With r2SCAN+rVV10, we obtain for the ligand transfer O* + SiF4 → O-SiF3* + F*, which hands F to a top Hf atom (originally bonded to 6 O) on bare m-HfO$_{2}$(-111) surface (1.31 nm² surface cell) (remark: not checked against measurements) a pre-reaction adsorption energy, negative for a bound state of -2.07 eV, a ΔE from the separated reactants to the product of -2.06 eV and an energy of reaction at the most stable site found, referenced to the separated reactants of -2.20 eV.

With HSE06-D3(BJ)//r2SCAN+rVV10 with a ωB97M-V cluster correction, we obtain for the etch step (*Si)SiF3 + Cl(g) → *Si• + SiClF3(g) (Cl• breaking the last Si-Si back bond; once the site has reacted with 2 F2) on Si(110) capped by a monolayer of F, one on each topmost Si (1.25 nm² surface cell) (remark: not checked against measurements; without the halogen atom's spin-orbit coupling) a pre-reaction adsorption energy, negative for a bound state of -0.11 eV.

Calculations on the ligand transfer F* + BCl3 → Cl* + BFCl2, which hands Cl to a top Al atom (originally bonded to 5 F) on amorphous AlF$_{3}$ (1.39 nm² surface cell) with rev-vdW-DF2//r2SCAN+rVV10 (remark: not checked against measurements; one site of one small amorphous model) yield a pre-reaction adsorption energy, negative for a bound state of -0.58 eV, an overall reaction energy, separated reactants to separated products of -0.23 eV, a ΔE$_{rxn}$ (separated reactants → adsorbed products, before desorption) of -0.76 eV and a desorption energy (E$_{des}$) of the gas-phase product of 0.53 eV.

Calculations on the reaction (O)2GaMe* + H2O → (O)2Ga(OH)* + CH4 (co-reactant's ligand exchange; following O-H* + GaMe3 → O-GaMe2* + CH4 and then O-H* + O-GaMe2* → (O)2GaMe* + CH4; the grafted Ga is bonded to two O of the surface) on amorphous SiO$_{2}$ with a surface OH density of 4.1 nm⁻² (1.45 nm² supercell) with r2SCAN+rVV10 (remark: not checked against measurements; one patch of a glass that a learned potential made) yield an adsorption energy prior to reaction (negative values indicate binding) of -1.09 eV, an overall reaction energy ΔE (isolated reactants → isolated products) of -0.65 eV, an energy of the adsorbed products relative to the separated reactants, prior to desorption of -0.80 eV and a desorption energy E$_{des}$ of the gaseous product of 0.14 eV.

With RPBE//r2SCAN+rVV10, we obtain for the etch step (*N)2(*NH)Si(NH2) + HF(g) → (*N)2(*NH)SiF + NH3(g) (HF replacing NH2, with a neighbouring group of the surface as the proton's relay) on amorphous Si3N4 with 4.3 NH2 and 4.3 NH per nm² (at the Si that starts bonded to N at 1.71, N at 1.71, N at 1.81 and N at 1.85 Å, whose 1.71 Å bond breaks, 1.16 nm² cell) (remark: not checked against measurements; a proton is already shared or passed in the adsorbed state; one patch of a glass that a learned potential made; one site of one small amorphous model; the surface is metastable, as it has a lower form) a pre-reaction adsorption energy (negative = favorable) of -0.54 eV.

With rev-vdW-DF2//r2SCAN+rVV10, we obtain for the etch step CF4(g) → CF3 (on 1 C) + F (on 1 C) (CF4 breaking its C-F bond) on bare diamond(100)(2×1) in the symmetric-dimer configuration (1.01 nm² surface cell) (remark: not checked against measurements; its electronic state is in doubt; r2SCAN+rVV10's magnetism here may be an artefact) a pre-reaction adsorption energy (negative = favorable) of -0.19 eV and a reaction energy ΔE$_{r}$ (product relative to isolated reactants) of -1.71 eV.

With rev-vdW-DF2//r2SCAN+rVV10, we obtain for the etch step (*Ge)(*Si)SiCl2 + HCl(g) → (*Ge)SiCl3 + *SiH (HCl breaking the Si-Si back bond; once the site has reacted with 1 HCl) on Cl-covered Si$_{0.5}$Ge$_{0.5}$(100) surface (2×1, 1 Cl on each dimer atom) (1.22 nm² surface cell) (remark: not checked against measurements; includes the strain of a crowded layer; one random arrangement of the alloy) a pre-reaction adsorption energy (negative = favorable) of -0.17 eV.

Calculations on the reaction Ni(CO)4 → Ni(CO)3* + CO* (dissociative adsorption) on adsorbate-free W(110) (1.13 nm² surface cell) with r2SCAN+rVV10 (remark: not checked against measurements) yield an adsorption energy prior to reaction, negative for binding of -5.21 eV, a ΔE$_{rxn}$ from the separated reactants to the product of -5.16 eV and a reaction energy for the lowest-energy site found, from separated reactants to product of -5.39 eV.

With ωB97M-V//r2SCAN+rVV10, we obtain for the reaction O-SiH2Cl* + H2O → O-SiH2(OH)* + HCl (co-reactant's ligand exchange; following O-H* + SiH2Cl2 → O-SiH2Cl* + HCl; the grafted Si is bonded to one O of the surface) on amorphous InGaZnO$_{4}$ with 6.9 OH/nm² (1.16 nm² surface cell) (remark: not checked against measurements; one patch of a glass that a learned potential made) an adsorption energy prior to reaction, negative for binding of -0.71 eV and a ΔE$_{rxn}$ from the separated reactants to the separated products, at the most favourable site found of -0.11 eV.

Calculations on the reaction H2O → OH* + H* (dissociative adsorption) on TiN(100) clean surface (1.16 nm² surface cell) with r2SCAN+rVV10 (remark: not checked against measurements; its electronic state is in doubt) yield an adsorption energy prior to reaction, negative for binding of -0.72 eV and a ΔE$_{rxn}$ from the separated reactants to the product of -0.58 eV.

Calculations on the reaction InMe3 → InMe2* + Me* (dissociative adsorption) on bare GaAs(110) (1.35 nm² cell) with HSE06-D3(BJ)//r2SCAN+rVV10 (remark: not checked against measurements) yield an adsorption energy prior to reaction, negative for binding of -1.32 eV and a ΔE$_{rxn}$ from the separated reactants to the product of -2.03 eV.

Calculations on the reaction O-H* + Ta(NtBu)(NMe2)3 → O-Ta(NtBu)(NMe2)2* + HNMe2 (first ligand exchange) on hydroxylated α-Al2O3(0001), with 15.3 bridging OH per nm² (1.37 nm² cell) with r2SCAN+rVV10 (remark: not checked against measurements) yield an adsorption energy prior to reaction (negative values indicate binding) of -1.12 eV, an energy of the separated products relative to the separated reactants for the best site identified of -1.93 eV and an energy of the adsorbed products relative to the separated reactants, prior to desorption of -0.36 eV.

With r2SCAN+rVV10, we obtain for the reaction Cl(g) + H* → HCl(g) (abstraction by a radical) at a surface C atom on H-terminated 4H-SiC(000-1) (0.98 nm² supercell) (remark: not checked against measurements; a state is metallic, and so sensitive to the k-mesh; the surface has already gained unpaired spins) an adsorption energy prior to reaction (negative values indicate binding) of -1.05 eV.

With r2SCAN+rVV10, we obtain for the ligand transfer F* + NbCl5 → Cl* + NbFCl4, which hands Cl to a top Zr atom (originally bonded to 5 F and 3 O) on F-terminated m-ZrO$_{2}$(-111) (18.0 F nm⁻²) (1.33 nm² surface cell) (remark: not checked against measurements; the starting site has a lower form; the surface is metastable, as it has a lower form) a pre-reaction adsorption energy, negative for a bound state of -0.81 eV, a ΔE$_{rxn}$ (separated reactants → adsorbed products, before desorption) of -0.33 eV and a reaction energy with the surface in its lowest-energy configuration found, separated reactants to separated products of 0.16 eV.

Calculations on the reaction N2H4(g) → NH2* + NH2* (dissociative adsorption; NH2 goes to the Al adatom and NH2 to the N rest atom) at an adatom and the nearest rest atom (bare Al and bare N) on clean AlN(000-1) with a 2×2 Al-adatom reconstruction (1.00 nm² surface cell) with RPBE//r2SCAN+rVV10 (remark: not checked against measurements) yield an adsorption energy prior to reaction, negative for binding of -1.54 eV and a ΔE$_{rxn}$ from the separated reactants to the product of -2.51 eV.

With r2SCAN+rVV10, we obtain for the ligand transfer F* + TiCl4 → Cl* + TiFCl3, which hands Cl to a top Sn atom (originally bonded to 6 F; already with 1 Cl in place of as many F) on SnF4(001) (1.65 nm² cell) (remark: not checked against measurements) a pre-reaction adsorption energy, negative for a bound state of -0.42 eV, a ΔE$_{rxn}$ (separated reactants → adsorbed products, before desorption) of 0.21 eV and a reaction energy with the surface in its lowest-energy configuration found, separated reactants to separated products of 0.42 eV.

Calculations on the etch step (*Ge)3GeF + MeOH(g) → (*Ge)3Ge(OCH3) + HF(g) (MeOH replacing F) on Ge(111) capped by a monolayer of F, one on each topmost Ge (1.25 nm² surface cell) with ωB97M-V//r2SCAN+rVV10 with a CCSD(T) cluster correction (remark: not checked against measurements) yield a pre-reaction adsorption energy, negative for a bound state of -0.67 eV, an overall reaction energy, separated reactants to separated products of -0.16 eV, a ΔE$_{rxn}$ (separated reactants → adsorbed products, before desorption) of -0.58 eV and a desorption energy (E$_{des}$) of the gas-phase product of 0.41 eV.

Calculations on the reaction N2(g) → N2* (addition to dangling bonds; one N atom bonds to each site) at two top atoms that face each other across a trough (bare Si and bare C) on otherwise H-covered 4H-SiC(11-20) (1.07 nm² surface cell) with HSE06-D3(BJ)//r2SCAN+rVV10 (remark: not checked against measurements; one of the step's bonds has already formed) yield an adsorption energy prior to reaction, negative for binding of -0.51 eV.

Calculations on the reaction BCl3(g) → BCl2* + Cl* (dissociative adsorption; BCl2 goes to the Ge atom and Cl to the Sn atom) at the two atoms of one dimer (bare Ge and bare Sn) on otherwise H-covered Ge(001) with a (2×1) reconstruction (2.56 nm² surface cell) with HSE06-D3(BJ)//r2SCAN+rVV10 with a ωB97M-V cluster correction (remark: not checked against measurements) yield an adsorption energy prior to reaction, negative for binding of -0.77 eV and a ΔE$_{rxn}$ from the separated reactants to the product of -1.60 eV.

With r2SCAN+rVV10, we obtain for the etch step CH3F(g) → CH3 (on 1 Ta) + F (on 1 Ta) (CH3F breaking its C-F bond) on bare cubic TaN(100), distorted (1.54 nm² surface cell) (remark: not checked against measurements; its electronic state is in doubt; the ideal slab's distortion is peculiar to this cell) a pre-reaction adsorption energy, negative for a bound state of -0.55 eV and a ΔE from the separated reactants to the product of -3.56 eV.

With r2SCAN+rVV10, we obtain for the reaction O-InMe(dmp)* + H2O → O-In(OH)(dmp)* + CH4 (co-reactant's ligand exchange; following O-H* + InMe2(dmp) → O-InMe(dmp)* + CH4; the grafted In is bonded to one O and one OH of the surface; dmp = 3-dimethylaminopropyl) on wurtzite-phase ZnO(0001) ALD starting surface with 5.6 bridging hydroxyls (OH) per nm² (1.08 nm² surface cell) (remark: not checked against measurements; the polar slab has an unscreened field; the reference surface relaxed to a lower form) an adsorption energy prior to reaction, negative for binding of -1.09 eV and a ΔE$_{rxn}$ from the separated reactants to the separated products, at the most favourable site found of -0.88 eV.

With rev-vdW-DF2//r2SCAN+rVV10, we obtain for the ligand transfer F* + HCl → Cl* + HF, which hands Cl to the added Zn atom (originally bonded to 5 F) on ZnF$_{2}$(110) + 1 ZnF$_{2}$ unit (1.65 nm² surface cell) (remark: not checked against measurements) a pre-reaction adsorption energy, negative for a bound state of -0.59 eV, a ΔE$_{rxn}$ (separated reactants → adsorbed products, before desorption) of -0.89 eV and a reaction energy with the surface in its lowest-energy configuration found, separated reactants to separated products of -0.43 eV.

Calculations on the ligand transfer F* + AlCl2(CH3) → Cl* + AlFCl(CH3), which hands Cl to a top Zr atom (originally bonded to 6 F) on β-ZrF$_{4}$(-111) surface (1.80 nm² surface cell) with HSE06-D3(BJ)//r2SCAN+rVV10 (remark: not checked against measurements) yield a pre-reaction adsorption energy, negative for a bound state of -1.62 eV, an overall reaction energy, separated reactants to separated products of 0.03 eV, a ΔE$_{rxn}$ (separated reactants → adsorbed products, before desorption) of -1.33 eV and a desorption energy (E$_{des}$) of the gas-phase product of 1.36 eV.

With r2SCAN+rVV10, we obtain for the ligand transfer F* + SiF3Cl → Cl* + SiF4, which hands Cl to a top Li atom (originally bonded to 5 F) on (100) LiF (1.18 nm² surface cell) (remark: not checked against measurements) a pre-reaction adsorption energy, negative for a bound state of -0.41 eV, an overall reaction energy, separated reactants to separated products of -0.27 eV, a ΔE$_{rxn}$ (separated reactants → adsorbed products, before desorption) of -0.57 eV and a desorption energy (E$_{des}$) of the gas-phase product of 0.30 eV.